DFT results

Calculations on trigonal TiMn3Ga2C2 (P3m1) with r²SCAN + SOC yield a MAE/V of 0.0099 MJ/m³ and a magneto-crystalline anisotropy energy E_MCA of 0.0019 meV per magnetic atom.

Calculations on Hf vacancy in Sr3CaHf4O12 (Pm) (site 2c at 0.49 0.25 0.97) with r²SCAN with HSE06 band edges yield a (0/+1) level relative to the valence band maximum of 1.44 eV and a (0/+1) level's depth below the conduction band minimum of 4.46 eV.

Calculations on monoclinic Y2Sc3Sb2 (C2/m) with r²SCAN+rVV10 yield an electric field gradient (EFG) V_zz at yttrium nuclei of -3.95 ×10²¹ V/m², an asymmetry parameter of the electric field gradient at Y of 0.12, an electric field gradient (EFG) V_zz at antimony nuclei of 7.64 ×10²¹ V/m², an asymmetry parameter of the electric field gradient at Sb of 0.95, a magnitude of C_Q(Sb) of 100 MHz and a highest NQR transition frequency for Sb of 26.8 MHz.

With r²SCAN, we obtain for tetragonal Ca2Ni3IrSn4 (P-4m2) an electric field gradient (EFG) V_zz at iridium nuclei of -2.48 ×10²¹ V/m² and an asymmetry parameter of the electric field gradient at Ir of 0.00.

Calculations on Ta5B6(010) [Cmmm] on a ZrN(100) [Fm-3m] substrate with r²SCAN+rVV10 yield an ideal work of separation (W_sep) of 6.16 J/m2 and a contact potential difference Φ(Ta5B6) − Φ(ZrN) of 2.05 eV.

Calculations on Sc5Mg2Pd2Au (P4/mbm) with r²SCAN yield an electric field gradient (EFG) V_zz at gold nuclei of 13.0 ×10²¹ V/m², an asymmetry parameter of the electric field gradient at Au of 0.00, a magnitude of C_Q(Au) of 172 MHz and a highest NQR transition frequency for Au of 86.1 MHz.

Calculations on O vacancy in SrNb4O11 (P6322) (site 12i at 0.06 0.44 0.65) with r²SCAN with HSE06 band edges (remark: further charges may be stable) yield a (+1/+2) level's depth below the conduction band minimum of 0.30 eV.

Calculations on CmSiO4 (I41/amd) with HSE yield a computed band gap E_g of 0.3 eV.